Formula & Case & Theory & Remark & Minimum segregation energy over all sites, relative to a substitutional site in bulk Rh (negative if bound) [eV] \\
\hline
Co segregated at the Σ9 (221)[11̄0] symmetric tilt grain boundary in fcc Rh & one solute atom per 0.87 nm² & r2SCAN & this method missed its lab check & -0.09 \\